| crystal | case | functional | remark | In 1s binding energy shift in the initial-state approximation, relative to the In mean in the pristine film [eV] | initial-state In 1s core-level binding energy shift relative to the same atom in the defect-free structure [eV] |
|---|---|---|---|---|---|
| low-density a-InGaZnO₄ (ρ = 5.24 g/cm³) | In atom (bonded to 5 O; 2.48 Å from the defect) at an O vacancy holding one H (charge -1; as H on metal; the missing O was bonded to 2 In and 1 Ga; nearest metals Ga at 1.8 Å, In at 2.2 Å, In at 2.5 Å, Ga at 3.2 Å and In at 3.5 Å) | r2SCAN | not checked against measurements; a learned potential made the glass; metals trap two of the electrons, and in HSE06 such forms are almost never as stable as charge +1; includes a lasting rearrangement of the glass; without the cell's charged background, about 0.2 eV higher per unit of positive charge; with the core hole its sign may differ | 0.28 | 0.37 |